Simulation summary

orthorhombic AlMgRu in #47 was studied in PBEsol+DMFT, where its largest screened d-shell local moment in the paramagnetic phase equals 0.221 Bohr magnetons, its largest instantaneous d-shell moment m_inst equals 1.343 Bohr magnetons and its quasiparticle mass enhancement factor m*/m_b equals 1.367.
Within PBEsol+DMFT, hexagonal elemental rhodium in #194 is found to have a largest screened d-shell local moment in the paramagnetic phase of 0.150 Bohr magnetons, a largest instantaneous d-shell moment m_inst of 1.330 Bohr magnetons and a quasiparticle mass enhancement factor m*/m_b of 1.235.
Zr2CrFe3 in R-3m was studied in PBEsol+DMFT (remark: not the ground state), where its largest screened d-shell local moment in the paramagnetic phase equals 0.942 Bohr magnetons, its largest instantaneous d-shell moment m_inst equals 2.346 Bohr magnetons and its quasiparticle mass enhancement factor m*/m_b equals 2.089.
orthorhombic CCrN2Nb2 in #71 (ε_biax = +3% in the (010) plane, all other strains zero) was studied in PBEsol+DMFT, where its largest screened d-shell local moment in the paramagnetic phase equals 2.450 Bohr magnetons and its largest instantaneous d-shell moment m_inst equals 2.875 Bohr magnetons.
Within PBEsol+DMFT, trigonal O5TeTi3 in #157 is found to have a largest screened d-shell local moment in the paramagnetic phase of 0.000 Bohr magnetons and a largest instantaneous d-shell moment m_inst of 1.225 Bohr magnetons.
cubic Nb2Ti in #227 was studied in PBEsol+DMFT, where its largest screened d-shell local moment in the paramagnetic phase equals 0.405 Bohr magnetons, its largest instantaneous d-shell moment m_inst equals 1.751 Bohr magnetons and its quasiparticle mass enhancement factor m*/m_b equals 1.233.
Within PBEsol+DMFT, orthorhombic ScTiW in #74 is found to have a largest screened d-shell local moment in the paramagnetic phase of 0.298 Bohr magnetons, a largest instantaneous d-shell moment m_inst of 1.654 Bohr magnetons and a quasiparticle mass enhancement factor m*/m_b of 1.102.
TiIrCu4 in F-43m was studied in PBEsol+DMFT, where its largest screened d-shell local moment in the paramagnetic phase equals 0.189 Bohr magnetons, its largest instantaneous d-shell moment m_inst equals 1.637 Bohr magnetons and its quasiparticle mass enhancement factor m*/m_b equals 1.081.